## SrCaPt$_{4}$Sb$_{4}$ (P4mm), +3% (001) biaxial strain
GGA-PBEsol results
mean in-plane stress, positive in tension: 2.414 GPa

## Sb2InSn (P4/mmm), -1% biaxial strain in the (001) plane
optB88-vdW results
mean in-plane stress, positive in tension: -1.248 GPa

## SrCu$_{2}$O$_{2}$ (I4$_{1}$/amd), +1.5% (110) biaxial strain
r²SCAN results
remark: doubtful: two programs disagree under PBEsol
mean in-plane stress, positive in tension: 2.071 GPa

## CoSn4 (P4/nbm), +1% biaxial strain in the (001) plane
HSE06 results
mean in-plane stress, positive in tension: 2.002 GPa